According to DFT-PBE, LaSbO3 in P21/m has an average volume per atom of 16.5 Å³ per atom. At the DFT-r2SCAN level, In2ScAlN4 in Cm (+1% uniaxial strain along [100]) shows a theoretical min. direct gap of 1.773 eV. According to DFT-PBE, CsPbFBr2 in P4/mmm (-1.5% strain applied along the [110] axis) has an average volume per atom of 35.9 Å³ per atom. At the PET-OMat-S (machine-learned potential) level, MnNiAlSn in F-43m shows a lowest zone-center optical phonon frequency (negative if imaginary) of 89.92 cm-1.